Simulation summary

Compound & Case & Theory & Remark & Log10 of the uptake rate on W(110) over that on Si3N4 (150 °C) & Log10 of the uptake rate on W(110) over that on Si3N4 (250 °C) & Log10 of the uptake rate on W(110) over that on Si3N4 (350 °C) \\
\hline
bare W(110) versus amorphous Si3N4 with 4.3 NH2 and 4.3 NH per nm² & initial uptake of tetrakis(dimethylamido)hafnium after the inhibitor hexamethyldisilazane (100 Pa; a layer with a one-molecule gap in each cell wherever it stays), precursor at 10 Pa & transition-state theory on r2SCAN+rVV10 (no better than guessing on published processes) & this method missed its lab check on sticking probabilities; first steps on ideal surfaces, not a film's selectivity; one patch of a glass that a learned potential made; the slab has a lower form; this approach missed its lab check on selectivity & 0.8 & 2.3 & 3.4 \\